anti-CdI2-type dititanium oxide in P-3m1, Ag_Ti center, 1-in-18 replacement | PBEsol | substitution energy E_sub 2.56 eV
Al2S2ClBr in Cm, Te_S center (site 2 of 2), 1-in-12 replacement | HSE06+D3(BJ) | substitution energy E_sub 1.56 eV
Y6Zn5Sn in C2/m, In_Zn center (site 2 of 3), 1-in-10 replacement | PBEsol | substitution energy E_sub -0.43 eV
ferroelectric LiTaO3 in R3c, Al substituting for Ta, 1 in 8 | LAK (remark: doubtful: it includes the strain energy of another functional's geometry) | substitution energy E_sub 5.81 eV
Pd7SnP2 in Fmmm, Au_Pd center (12-fold site), 1-in-21 replacement | SevenNet-l3i5 (machine-learned potential) | substitution energy E_sub 0.70 eV
ZnSnAsSb in I212121, In_Sn center, 1-in-8 replacement | AM05 (remark: doubtful: it includes the strain energy of another functional's geometry) | substitution energy E_sub 0.00 eV
In3Ga2As2Sb3 in C2, Se_As center (next to 4 In), 1-in-6 replacement | r2SCAN+SOC (remark: doubtful: it includes the strain energy of another functional's geometry) | substitution energy E_sub 0.05 eV
WZnAl2 in I-4m2, Mo_W center, 1-in-9 replacement | vdW-DF3-opt1 | substitution energy E_sub -0.66 eV
HfZr2Se3Te3 in P3m1, Bi_Te center (site 3 of 3), 1-in-12 replacement | r2SCAN+D3(BJ) | substitution energy E_sub 1.69 eV
SrAgCu in I-4m2, Pt_Cu center, 1-in-10 replacement | PBEsol | substitution energy E_sub -1.13 eV
SrSi7P10 in P1, Se_P center (site 3 of 10), 1-in-20 replacement | optB88-vdW (remark: doubtful: it includes the strain energy of another functional's geometry) | substitution energy E_sub 0.68 eV
CuAl2-type AgIn2, Ca_In center, 1-in-16 replacement | PBEsol | substitution energy E_sub -1.11 eV